First-principles data

| compound | space group | system | method | remark | work function φ [eV] |
|---|---|---|---|---|---|
| cubic Ni6In2C (nickel indium carbide) | Fm-3m | (111) surface, 17.3 Å thick | LDA | - | 5.06 |
| rhombohedral ruthenium(III) iodide | R-3 | 2D sheet, 2L | optB88-vdW | - | 5.48 |
| Sc3Te2Se2 | C2/m | (110) surface, 11.1 Å film | r2SCAN | - | 4.16 |
| orthorhombic Sc2Ru3Al intermetallic | Cmmm | (100) surface, 4.3 Å thick | HSE06 | - | 3.72 |
| tetragonal LaNiRuGe2 (lanthanum nickel ruthenium germanide) | I-4m2 | (100) surface, 8.1 Å thick | r2SCAN+rVV10 | doubtful: the cells may differ in a second way, such as a distortion that only some of them made, so their differences needn't come from the stated change | 4.08 |
| ZrAgAl | - | (100) film, about 11 Å thick, with Cu for the outermost Ag | HSE06 | - | 3.75 |
| tetragonal GeIn4S3 | I4/mmm | (100) surface, 5.6 Å thick | PBEsol | - | 4.53 |
| tetragonal BaGa4 intermetallic | I4/mmm | (100) surface, 13.6 Å thick | MGGAC | - | 3.61 |
| orthorhombic BaCuSn2 intermetallic | Cmcm | (001) surface, 9.2 Å thick | MS-PBEl | - | 3.53 |
| tetragonal ZrPd5Ag2 intermetallic | I4/mmm | (100) surface, 8.1 Å thick | HSE12 | - | 4.40 |
| inverse Heusler CoGeMn2 | F-43m | (110) surface, 8.0 Å thick | r2SCAN | doubtful | 4.60 |
| monoclinic Ni3AgSn2Sb (nickel silver tin antimonide) | Cm | (010) surface, 10.3 Å thick | r2SCAN | - | 4.59 |
| tetragonal Zr2Co2Sn intermetallic | P4/mbm | (101) surface, 11.9 Å thick | r2SCAN+rVV10 | - | 3.67 |
| rhombohedral IrRh2CoAl4 intermetallic | R-3m | (11-20) surface, 10.4 Å thick | r2SCAN+rVV10 | - | 5.09 |
| YCo2BGe | - | (100) film, about 7 Å thick (on the ordered crystal's own axes) | r2SCAN | - | 3.77 |
| MoIr2Al | P4/mmm | (110) surface, 6.0 Å film | MS-PBEl | - | 4.79 |